r2SCAN meta-GGA gives a neutral In vacancy defect in rhombohedral Hf2In2Rh3 (R-3m, rhombohedral) a total magnetic moment change ΔM upon vacancy formation of 0.00 Bohr magnetons.
r2SCAN meta-GGA gives a neutral S vacancy defect in tetragonal CaS2Sr (P4/mmm, tetragonal) a total magnetic moment change ΔM upon vacancy formation of 0.00 Bohr magnetons.
r²SCAN+rVV10 predicts that a neutral S vacancy defect in monoclinic Ag2HgSSe3Si (Cm, monoclinic) has a total magnetic moment change ΔM upon vacancy formation of 0.00 Bohr magnetons.
r2SCAN meta-GGA predicts that a neutral Te vacancy defect in tetragonal Ag2GeTe4Zn (I-4, tetragonal) has a total magnetic moment change ΔM upon vacancy formation of 0.00 Bohr magnetons.
r2SCAN meta-GGA predicts that a neutral Se vacancy defect in monoclinic Sc5Se5Si (C2/m, monoclinic) has a total magnetic moment change ΔM upon vacancy formation of 0.00 Bohr magnetons.
r²SCAN+rVV10 gives a neutral Te vacancy in Tl2BiSbTe4 (P2/m) a total magnetic moment change ΔM upon vacancy formation of 0.00 Bohr magnetons.
r²SCAN+rVV10 gives a neutral Se vacancy defect in tetragonal HgMg2Se4Zn (I-42m, tetragonal) a total magnetic moment change ΔM upon vacancy formation of 0.00 Bohr magnetons.
r²SCAN+rVV10 gives a neutral Ga vacancy defect in trigonal Ga2Mg2Se5 (P-3m1, trigonal) a total magnetic moment change ΔM upon vacancy formation of 1 Bohr magnetons.
r2SCAN meta-GGA gives a neutral O vacancy defect in monoclinic lithium zinc orthogermanate (Pc, monoclinic) a total magnetic moment change ΔM upon vacancy formation of 0.00 Bohr magnetons.
r2SCAN meta-GGA gives a neutral S vacancy defect in rhombohedral InS6Sc3 (R3, rhombohedral) a total magnetic moment change ΔM upon vacancy formation of 0.00 Bohr magnetons.
r2SCAN meta-GGA gives a neutral Rh vacancy defect in hexagonal BaGa2Rh3 (P6/mmm, hexagonal) a total magnetic moment change ΔM upon vacancy formation of 0.00 Bohr magnetons.
r²SCAN+rVV10 gives a neutral Te vacancy defect in monoclinic GeSc4Te4 (C2/m, monoclinic) a total magnetic moment change ΔM upon vacancy formation of 0.00 Bohr magnetons.
r2SCAN meta-GGA predicts that a neutral O vacancy defect in orthorhombic cesium ruthenate(VI) (Pnma, orthorhombic) has a total magnetic moment change ΔM upon vacancy formation of 0.00 Bohr magnetons.
r2SCAN meta-GGA predicts that a neutral Zn vacancy defect in rhombohedral PdSr2Zn (R3m, rhombohedral) has a total magnetic moment change ΔM upon vacancy formation of 0.08 Bohr magnetons.
r²SCAN+rVV10 predicts that a neutral O vacancy defect in trigonal aluminum orthoarsenate (P3_121, trigonal) has a total magnetic moment change ΔM upon vacancy formation of 0.00 Bohr magnetons.
r2SCAN meta-GGA gives a neutral N vacancy defect in orthorhombic Al5N3O3 (Pmm2, orthorhombic) a total magnetic moment change ΔM upon vacancy formation of 1 Bohr magnetons.
r2SCAN meta-GGA gives a neutral S vacancy defect in trigonal Nd2S2Te (P-3m1, trigonal) (remark: 4f moments left out) a total magnetic moment change ΔM upon vacancy formation of 0.00 Bohr magnetons.
r2SCAN meta-GGA gives a neutral O vacancy in PbSb2O6 (P-31m) a total magnetic moment change ΔM upon vacancy formation of 0.00 Bohr magnetons.
r2SCAN meta-GGA predicts that a neutral N vacancy defect in orthorhombic Hf3NSb (Cmcm, orthorhombic) has a total magnetic moment change ΔM upon vacancy formation of 0.00 Bohr magnetons.
r2SCAN meta-GGA gives a neutral N vacancy defect in orthorhombic BeGeN2 (Pna2_1, orthorhombic) a total magnetic moment change ΔM upon vacancy formation of 1 Bohr magnetons.
r2SCAN meta-GGA gives a neutral Cu vacancy defect in stannite copper cadmium tin selenide a total magnetic moment change ΔM upon vacancy formation of 0.00 Bohr magnetons.
r²SCAN+rVV10 gives a neutral Se vacancy defect in trigonal Bi2In2Se5 (P3m1, trigonal) a total magnetic moment change ΔM upon vacancy formation of 0.00 Bohr magnetons.
r²SCAN+U gives a neutral O vacancy in Pb8Ti8O23 (Pm) a total magnetic moment change ΔM upon vacancy formation of 0.00 Bohr magnetons.
r²SCAN+rVV10 predicts that a neutral Pb vacancy defect in rhombohedral Pb5S4Te (R-3m, rhombohedral) has a total magnetic moment change ΔM upon vacancy formation of 0.00 Bohr magnetons.